crystal  space group  theory  remark  result
ZrTiSnS6  P3m1, no. 156  r2SCAN+D3(BJ)  -  lattice constant a 3.588 angstrom; lattice parameter c 17.46 angstrom; density ρ 3.838 g/cc; mean distance to the closest neighbouring atom 2.519 angstrom; minimum distance from Zr to its nearest neighbors 2.545 angstrom; d_max from Zr to its first coordination shell 2.545 angstrom
TaMnFeSn  F-43m  optPBE-vdW  doubtful: the gap is so narrow that the bands may be inverted  electron effective mass 1.96 m_e